HfZrFe2 intermetallic [P4/mmm] | DFT (r2SCAN) | Fermi-level density of states 0.37 per eV per atom
potassium rhodium selenide (KRh2Se4) [P2/m] | r²SCAN+rVV10 | Fermi-level density of states 0.78 per eV per atom
Fe2C [Pnnm] | DFT (r2SCAN) | Fermi-level density of states 0.53 per eV per atom
palladium copper antimonide (Pd5CuSb) [P4/mmm] | DFT (r2SCAN) | Fermi-level density of states 0.52 per eV per atom
hafnium manganese boride (HfMn2B2) [I4/mmm] | DFT (r2SCAN) | Fermi-level density of states 0.50 per eV per atom
lanthanum zinc aluminum germanide (La2Zn3AlGe4) [P-4m2] | DFT (r2SCAN) | Fermi-level density of states 0.30 per eV per atom
platinum zinc silicide (Pt3ZnSi5) [C2/c] | DFT (r2SCAN) | Fermi-level density of states 0.23 per eV per atom
Au6Ga2Sn [C2/m] | DFT (r2SCAN) | Fermi-level density of states 0.31 per eV per atom
Ta6W2Mo intermetallic [C2/m] | DFT (r2SCAN) | Fermi-level density of states 0.84 per eV per atom
calcium cobalt germanide (CaCo5Ge3) [Cmcm] | DFT (r2SCAN) | Fermi-level density of states 0.48 per eV per atom
NpPS [Cm] | DFT (r2SCAN) | Fermi-level density of states 0.17 per eV per atom
LaIr2GaGe [P4/nmm] | DFT (r2SCAN) | Fermi-level density of states 0.58 per eV per atom